Computed values

Crystal	Space group	System	Method	Remark	Result
Mg<sub>4</sub>La<sub>2</sub>PtCu	Amm2	-	r2SCAN	-	density of states within about 0.2 eV of the Fermi level 0.510 states/eV per atom
WSnS<sub>3</sub>Se (110)	Imm2	15.3 Å film	r2SCAN+SOC	-	density of states within about 0.2 eV of the Fermi level 0.330 states/eV per atom
RhSb	Pnma	(001) surface, 9.5 Å film	HSE06	-	density of states within about 0.2 eV of the Fermi level 0.289 states/eV per atom
NbMo<sub>4</sub>	I4/m	-	SCAN+rVV10	-	density of states within about 0.2 eV of the Fermi level 0.490 states/eV per atom
Ru<sub>6</sub>Pt	C2/m	-	PBEsol	-	density of states within about 0.2 eV of the Fermi level 1.002 states/eV per atom; shear modulus (Hill average) 205.9 GPa; Young's modulus (Hill average) 512.6 GPa; Poisson's ratio (Hill average) 0.245; longitudinal speed of sound in a polycrystal 6.600 km/s; transverse speed of sound in a polycrystal 3.835 km/s
BaMn<sub>2</sub>PAs (100)	I4mm	3.8 Å film	optB88-vdW	-	density of states within about 0.2 eV of the Fermi level 0.573 states/eV per atom; spin polarisation near the Fermi level -45.18 %; largest spin moment on one atom 3.162 μB
NbSi (001)	P2<sub>1</sub>3	10.0 Å film	PBEsol	-	density of states within about 0.2 eV of the Fermi level 0.586 states/eV per atom
Sc4GaGeC2	P-6m2	-	PBEsol	-	density of states within about 0.2 eV of the Fermi level 0.436 states/eV per atom; shear modulus (Hill average) 65.05 GPa; Young's modulus (Hill average) 160.4 GPa; elastic constant C11 197.0 GPa; elastic constant C12 66.74 GPa; elastic constant C13 41.33 GPa
Pd<sub>5</sub>Au<sub>2</sub>Zn<sub>2</sub> (010)	C2/m	7.9 Å film	r2SCAN+SOC	doubtful	density of states within about 0.2 eV of the Fermi level 0.371 states/eV per atom
Zr<sub>3</sub>NbC<sub>2</sub>N<sub>2</sub> (11-20)	R-3m	4.8 Å film	HSE12	-	density of states within about 0.2 eV of the Fermi level 0.217 states/eV per atom
Ca<sub>2</sub>YAu<sub>3</sub>	Cmmm	-	PBEsol	-	density of states within about 0.2 eV of the Fermi level 0.592 states/eV per atom; shear modulus (Hill average) 27.30 GPa; Young's modulus (Hill average) 72.13 GPa; Poisson's ratio (Hill average) 0.321; longitudinal speed of sound in a polycrystal 3.338 km/s; transverse speed of sound in a polycrystal 1.713 km/s
Ni<sub>2</sub>AuIn (100)	I-4m2	3.8 Å film	HSE06	-	density of states within about 0.2 eV of the Fermi level 0.269 states/eV per atom; spin polarisation near the Fermi level 2.50 %; largest spin moment on one atom 0.952 μB
Ta<sub>5</sub>WMo<sub>4</sub>	P4/mmm	-	PBEsol	-	density of states within about 0.2 eV of the Fermi level 0.670 states/eV per atom; shear modulus (Hill average) 86.99 GPa; Young's modulus (Hill average) 233.9 GPa; elastic constant C11 400.1 GPa; elastic constant C12 175.4 GPa; elastic constant C13 173.2 GPa
SbSe	C2/m	-	TM	-	density of states within about 0.2 eV of the Fermi level 0.098 states/eV per atom
La2Cu6P3	P-62m	(10-10) surface, 6.2 Å film	r2SCAN	-	density of states within about 0.2 eV of the Fermi level 0.329 states/eV per atom
LuWO<sub>4</sub> (010)	P2/c	5.5 Å film	r2SCAN	-	density of states within about 0.2 eV of the Fermi level 0.817 states/eV per atom
Yb<sub>3</sub>AuIn<sub>3</sub>Ge<sub>2</sub>	P-62m	-	r2SCAN	doubtful	density of states within about 0.2 eV of the Fermi level 1.181 states/eV per atom
Hf<sub>4</sub>MoGe<sub>3</sub> (100)	I4/mcm	10.4 Å film	HSE06	-	density of states within about 0.2 eV of the Fermi level 0.703 states/eV per atom
Ta<sub>4</sub>W<sub>5</sub> (10-10)	P-3m1	15.7 Å film	r2SCAN	-	density of states within about 0.2 eV of the Fermi level 0.798 states/eV per atom
Nb<sub>5</sub>Ru<sub>6</sub>Pt (001)	Immm	6.3 Å film	PBEsol	-	density of states within about 0.2 eV of the Fermi level 1.075 states/eV per atom
PuRh<sub>3</sub>	Pm-3m	-	r2SCAN	-	density of states within about 0.2 eV of the Fermi level 2.514 states/eV per atom; mean Fermi velocity 1.633 10⁵ m/s
CaPdBi	F-43m	(110) surface, 7.1 Å film	PBEsol	-	density of states within about 0.2 eV of the Fermi level 0.737 states/eV per atom
Ir<sub>5</sub>InAl<sub>4</sub> (101)	P4/mmm	8.8 Å film	r2SCAN	-	density of states within about 0.2 eV of the Fermi level 0.416 states/eV per atom
Nb<sub>4</sub>W<sub>3</sub>Mo<sub>4</sub>	-	(110)-cut slab, about 9 Å thick (on the ordered crystal's own axes), with Cr for the outermost W	r2SCAN	-	density of states within about 0.2 eV of the Fermi level 0.773 states/eV per atom